Calculated properties

Calculations on HfRuI6 (P-31m) (+1.5% biaxial strain in the (0001) plane) with rVV10 yield an energy relative to the unstrained cell of 1.463 meV/atom and a mean in-plane stress, positive in tension of 0.415 GPa.
Calculations on Cd4SSeTe2 (R3m) ((0001) biaxial strain, ε = +1%) with PET-MAD-S 1.6 (machine-learned potential) yield an energy relative to the unstrained cell of 1.426 meV/atom and a mean in-plane stress, positive in tension of 0.732 GPa.
Calculations on Zn3Hg2SSe4 (R3m) ((11-20) biaxial strain, ε = +1.2%) with PET-OMAD-S (machine-learned potential) yield an energy relative to the unstrained cell of 2.180 meV/atom and a mean in-plane stress, positive in tension of 1.198 GPa.
Calculations on Sn2Ge5C (Cmm2) ((100) biaxial strain, ε = -0.8%) with GFN1-xTB (tight binding) yield an energy relative to the unstrained cell of 0.993 meV/atom and a mean in-plane stress, positive in tension of -0.888 GPa.
Calculations on δ′-dititanium nitride (-3% (100) biaxial strain, out-of-plane dimension fixed) with GFN1-xTB (tight binding) yield an energy relative to the unstrained cell of 28.95 meV/atom and a mean in-plane stress, positive in tension of -14.13 GPa.
Calculations on tetragonal perovskite strontium hafnate ((100) biaxial strain, ε = +4.5%) with PET-OMat-S (machine-learned potential) yield an energy relative to the unstrained cell of 51.47 meV/atom and a mean in-plane stress, positive in tension of 12.23 GPa.
With PET-OMAD-S (machine-learned potential), we obtain for In4RbI5 (I4/m) ((001) biaxial strain, ε = +2.25%) an energy relative to the unstrained cell of 5.252 meV/atom and a mean in-plane stress, positive in tension of 0.849 GPa.
With SevenNet-l3i5 (machine-learned potential), we obtain for Zn2CdMgS4 (R3m) (-2.4% [11-20] uniaxial strain) an energy relative to the unstrained cell of 2.495 meV/atom and a uniaxial stress, positive in tension of -1.496 GPa.
Calculations on barium orthovanadate (R-3m) ((0001) biaxial strain, ε = -0.5%) with r2SCAN yield an energy relative to the unstrained cell of 0.322 meV/atom and a mean in-plane stress, positive in tension of -0.654 GPa.
Calculations on AlBP2 (Pmn21) (+1.6% uniaxial strain along [001]) with r2SCAN yield an energy relative to the unstrained cell of 2.720 meV/atom and a uniaxial stress, positive in tension of 3.518 GPa.
With r2SCAN, we obtain for ordered MgS0.8Te0.2 (I-4m2) ((001) biaxial strain, ε = +2%) an energy relative to the unstrained cell of 2.650 meV/atom and a mean in-plane stress, positive in tension of 0.837 GPa.
With PET-OMAD-S (machine-learned potential), we obtain for rutile GeO2 (P42/mnm) (+1% biaxial strain in the (110) plane) an energy relative to the unstrained cell of 3.635 meV/atom and a mean in-plane stress, positive in tension of 6.045 GPa.
Calculations on β-Ge3N4 (P63/m) (+1.2% shear strain between [1-100] and [11-20]) with MACE-MPA-0 (machine-learned potential) yield an energy relative to the unstrained cell of 0.260 meV/atom and a shear stress of 0.557 GPa.
Calculations on Ga9NAs8 (P31m) ((10-10) biaxial strain, ε = +2.4%) with GFN1-xTB (tight binding) yield an energy relative to the unstrained cell of 9.171 meV/atom and a mean in-plane stress, positive in tension of 2.657 GPa.
Calculations on barium hexafluorostannate (R-3m) (-2% [11-20] uniaxial strain) with r2SCAN+SOC yield an energy relative to the unstrained cell of 1.446 meV/atom and a uniaxial stress, positive in tension of -1.519 GPa.
Calculations on beta-silicon nitride (+1.12% [0001]/[11-20] shear strain) with GFN1-xTB (tight binding) yield an energy relative to the unstrained cell of 0.318 meV/atom and a shear stress of 0.804 GPa.